HfPtSi (Pnma) | DFT (r2SCAN) | ρ_calc 13.90 g cm⁻³ | E_compound − E_competing phases -97 meV/atom | cohesive energy (E_coh) 6.73 eV atom⁻¹ | total DOS at the Fermi energy 0.07 per eV per atom
Y8Al7SbO24 (P-1), no spin | r²SCAN0 | ρ_calc 5.50 g cm⁻³